* CaC2N2S2 (C2/c): r2SCAN meta-GGA avg. distance from Ca to its 4 NNs 2.531 Å